Calculated properties

α-cristobalite SiO<sub>2</sub>(101) with a single-silanol density of 4.9 nm⁻², band of the O-H stretch of hydrogen-bonded OH bonded to Si (one mode per cell) at the reacting site after the step O-Hf(C5H5)(OH)2* + H2O → O-Hf(OH)3* + CpH (earlier: HfCp(NMe2)3 binds at O-H and loses NMe2 as HNMe2, then H2O replaces the grafted group's NMe2 with OH, releasing HNMe2 (twice)), 1.6 nm² surface cell by DFT (PBEsol) (remark: the product may have lower forms) → mean length of the stretching bonds 1.019 Å